Computed values

MoH2Cp2 adsorbed on Si-terminated tetragonal MoSi2(112) precovered with 6.1 Cl per nm², lateral cell area: 1.65 nm² by optB88-vdW//rev-vdW-DF2 (remark: the same calculation in rev-vdW-DF2 missed its lab check on clean surfaces; the surface itself rearranges; includes a transfer of charge that depends on the cell, and is probably overstated; the search may have missed a lower arrangement of the layer; may include a further rebuilding of the surface) -> adsorption energy E_ads (negative = bound) -1.10 eV
amorphous Ga-Zn oxide (Ga:Zn = 2:1), O atom (bonded to 2 Ga and 1 Zn; 1.97 Å from the defect) at interstitial H (charge -1; as a hydroxyl; nearest metals Ga at 2.4 Å, Ga at 2.5 Å, Ga at 2.6 Å, Ga at 2.8 Å and Zn at 3.0 Å) by LAK on r²SCAN geometries (remark: such values missed their lab check; a learned potential made the glass; metals trap two of the electrons; includes a lasting rearrangement of the glass) -> C_Q(¹⁷O) 4.94 MHz
GaSb (space group F4̄3m), sheared along [112̄] on (111), cell otherwise free to relax by RPBE -> Cauchy shear stress at 21% shear strain 3.23 GPa, Cauchy shear stress at 24.5% shear strain 3.36 GPa, Cauchy shear stress at 28% shear strain 3.39 GPa, Cauchy shear stress at 31.5% shear strain 3.36 GPa, Cauchy shear stress at 35% shear strain 3.29 GPa
rearranged form of bare C54-TiSi₂(001), after adsorbing 7.7 S per nm², removal of one surface atom as Ti(g), A = 1.57 nm² per surface cell by r²SCAN+rVV10 (remark: not checked against measurements; a rebuilt layer, which a real surface needn't reach; an upper bound) -> removal energy at the easiest site found, with any ligands taken from the surface 6.87 eV
aluminum on the silicon site near the interface of SiO₂ on polar-face Al₀.₂₅Ga₀.₇₅N, within amorphous SiO₂, 2.4 Å from interface 1 (Al₀.₂₅Ga₀.₇₅N (0001), metal face, against SiO₂), 4 O neighbours at the site by DFT-r2SCAN (remark: one site in one model; one charge is only metastable; involves a charge at which the stack's own anions bond to each other; the same calculation in HSE06 missed its lab check) -> trap energy ET − EV for the +1/0 transition, with respect to the Al₀.₂₅Ga₀.₇₅N valence band -0.68 eV
C DB with three Si nearest neighbours near the interface of SiO₂/4H-SiC, polar faces, 0.8 Å into the 4H-SiC from interface 2, the C face, (000-1), of 4H-SiC against SiO2, total charge 0, reaction: C-H + HCl → C-Cl + H2 by DFT-r2SCAN (remark: one path at one site in one model; an end point may not be fully relaxed; the reactants have a lower arrangement; the products have a lower arrangement; only H's modes are counted; not checked against measurements) -> ZPE correction to the forward barrier (H) -0.176 eV, forward-barrier shift from zero-point motion with deuterium -0.125 eV, ΔZPE of the reverse barrier with hydrogen -0.173 eV, ZPE correction to the reverse activation energy (D) -0.123 eV, ZPE correction to ΔE_rxn with ordinary hydrogen (protium) -0.003 eV, ΔE_ZPE (reaction, D) -0.002 eV
gaseous SiMe3(O2CH), name: (formato)trimethylsilane by binary-encounter-Bethe (BEB) theory on G0W0 levels//ωB97X-D3(BJ) (remark: this method missed its lab check) -> maximum total electron-impact ionization cross section 17.6 Å²
the reaction TiCl4* + SiH3* → TiCl3* + SiH3Cl* on Si/Ti-terminated Ti5Si3(0001) by rev-vdW-DF2 (remark: this method puts whole depositions too far uphill; the program warned about an electronic state) -> ΔEr (each adsorbed species calculated separately) -0.77 eV
bixbyite-phase In₂O₃(111) after hydroxylation, with 3.4 OH/nm² in bridging positions, O atom (in C2H6GaO; bonded to H and Ga; accepting an H bond from O) of the adsorbed product of the step O-GaEt2* + H2O → O-GaEt(OH)* + C2H6 (earlier: GaEt3 binds at O-H and loses Et as C2H6), adsorbed at an areal density of 0.56/nm² by r²SCAN on r²SCAN+rVV10 geometries (remark: the product may have lower forms) -> ground-state QTAIM charge of O -1.33 e, O Bader charge (core-hole state, incl. hole charge) -0.80 e, ΔN_Bader of the adsorbate (core-hole state minus ground state, overestimates charge transfer) 0.18
gaseous SnCl3(O2CH), name: trichloro(formato)tin by binary-encounter-Bethe (BEB) theory on G0W0 levels//ωB97X-D3(BJ) (remark: not checked against measurements) -> total ionisation cross section σ_ion for 12 eV electrons 0.00627 Å², total ionisation cross section σ_ion for 15 eV electrons 1.88 Å², total ionisation cross section σ_ion for 20 eV electrons 5.88 Å², total ionisation cross section σ_ion for 30 eV electrons 11.7 Å², total ionisation cross section σ_ion for 50 eV electrons 16.6 Å², total ionisation cross section σ_ion for 70 eV electrons 17.7 Å²
Si(100)-p(2×2) (clean, buckled dimers), band of the Hf-Cl stretch of Cl bonded to Hf (mixed with the motion of the slab's own bonds; the lower in wavenumber of 2 such; 2 modes per cell) at the reacting site before the step HfCl3* → HfCl2* + Cl* (earlier: HfCl4 dissociates at its bond to Cl), A_cell = 1.2 nm² by r²SCAN+rVV10 (remark: less sure, as it couples to atoms that were held) -> contrib. of named motion to band 55 %
polar orthorhombic HfO₂ (space group Pca2₁), tungsten incorporated on the hafnium sublattice (W_Hf), charge -3, spin 1/2, about C1 symmetry, nucleus: Hf with 7 O at 2.06 to 2.20 Å, 3.48 Å from the atom with the most spin by DFT-HSE06 (remark: the electron may be partly the host's own) -> atomic spin population (Voronoi partitioning) 0.003 electrons, d contribution to the site's PAW-sphere spin magnetisation 0.002 electrons
CH₃CH(CH₃)NC(CH)NCH(CH₃)CH₃ adsorbed on the Co/Si-terminated CoSi₂(110) surface by rev-vdW-DF2 -> r_max(C–C), adsorbate-internal bonds 1.52 Å, longest C-N bond length in the adsorbate 1.54 Å
individual P atom on the (0001) surface of Zn by RPBE (remark: not checked against measurements) -> adsorption energy relative to the free atom (negative = bound) -3.031 eV
abstraction RhF₆(g) + SiCl₃(g) → RhF₅(g) + SiCl₃F(g) by PW6B95-D3(BJ)//ωB97X-D3(BJ) (remark: the same calculation in ωB97M-V missed its lab check on transition metals' reaction enthalpies) -> enthalpy change of the reaction at 298 K -460.2 kJ mol⁻¹
Nb4N3 (space group I4/mmm), neutral Nb vacancy, the lowest of the inequivalent Nb sites, removed Nb referred to the pure element by r²SCAN+rVV10 on rescaled r²SCAN geometries (remark: not checked against measurements) -> defect formation energy 1.87 eV
4H-SiC, hydrogen at an interstitial site paired with oxygen incorporated on the carbon sublattice (Hᵢ–O_C), hexagonal C site, spin moment 0 μB in charge state +3 and 1 μB in charge state +2 by DD-r²SCAN (remark: one charge is never the lowest (negative U); the pair isn't bound at some charges; one vibration describes it poorly; such values missed their lab check) -> Huang–Rhys factor S for relaxation in charge state +3 from the geometry of charge state +2 17, effective mode energy in charge state +3, one-dimensional +3/+2 configuration coordinate 53 meV, Huang–Rhys factor S for relaxation in charge state +2 from the geometry of charge state +3 16, effective mode energy in charge state +2, one-dimensional +3/+2 configuration coordinate 50 meV, PL FWHM (0 K, hole capture, initial charge +2) 0.34 eV
gaseous SbCl3(NMe3), name: trichloro(trimethylamine)antimony by binary-encounter-Bethe (BEB) theory on G0W0 levels//ωB97X-D3(BJ) (remark: this method missed its lab check) -> maximum total electron-impact ionization cross section 26.5 Å²
Cl on N's site beside Cl on N's site in free-standing monolayer h-BN by rev-vdW-DF2 (remark: the same atoms are lower as another defect; the conduction band edge is a weakly bound state; such values missed their lab check) -> (0/-) acceptor level below the conduction band 0.56 eV
hafnon (HfSiO₄), yttrium incorporated on the hafnium sublattice paired with fluorine incorporated on the oxygen sublattice (Y_Hf–F_O), lowest-energy structure taken separately for each charge by DFT-HSE06 (remark: not checked against measurements) -> P_min (q = 0), lowest principal value of the elastic dipole tensor Pij (P > 0 for expansion) 10.5 eV, intermediate principal elastic dipole component, charge 0 (sign convention: positive = expansive) 12.3 eV, maximum eigenvalue of the elastic dipole tensor Pij for q = 0 (positive = expansive) 15.7 eV
solid Os3(CO)10ClH, molecular crystal, space group P-1, 2 formula units per primitive cell by PBE0-D4//rev-vdW-DF2 (remark: the same calculation in rev-vdW-DF2 missed its lab check on differences between like compounds; melting and decomposition are ignored; this method overstates metal-organics' vapor pressures, on average over tenfold) -> vapour pressure at 0 °C expressed as log₁₀(p/Pa) -2.6, vapour pressure at 25 °C expressed as log₁₀(p/Pa) -0.8, vapour pressure at 50 °C expressed as log₁₀(p/Pa) 0.6, vapour pressure at 100 °C expressed as log₁₀(p/Pa) 3.0, temperature at which the vapour pressure of the solid reaches 1 Torr 354 K
Ru(101̄0) with one Ru atom 0.7 Å below the surface replaced by Sc by r²SCAN+rVV10 on rescaled rev-vdW-DF2 geometries (remark: the same calculation in rev-vdW-DF2 missed its lab check on pure metals) -> substitution energy of Sc for Ru relative to bulk Sc and bulk Ru -1.47 eV, E_seg (vs. equivalent site 4.6 Å deep, negative when this site is preferred) -1.15 eV
zinc-blende GaP (space group F-43m), Si on Ga's site next to Si on Ga's site, charge +1, C2v symmetry, local vibrational mode: the highest of 6, shared by the defect's Si and Si by HSE06 at r²SCAN's lattice -> harmonic frequency calculated in the 64-atom host supercell with one k-point 450 1/cm
non-crystalline In–Ga–Zn oxide with [In]:[Ga]:[Zn] = 3:1:1, Zn atom (bonded to 4 O; 2.90 Å from the defect) at an O vacancy (charge +2; the missing O was bonded to 3 In and 1 Zn; nearest metals In at 2.2 Å, In at 2.4 Å, Zn at 2.7 Å, In at 2.7 Å and Zn at 2.9 Å) by HSE06 on r²SCAN geometries (remark: such values missed their lab check; a learned potential made the glass) -> ⁶⁷Zn quadrupole coupling C_Q (eQV_zz/h) 20.8 MHz